DFT results

r2SCAN+rVV10 predicts that HNMe2 adsorbed on bare Si(111), with adatoms and rest atoms (2×2) (coverage 0.65 per nm², intact) has a shortest bond from adsorbate N to surface Si of 1.98 Å, a largest change in C-N bond length on adsorption of 0.031 Å and a largest change in C-H bond length on adsorption of -0.012 Å.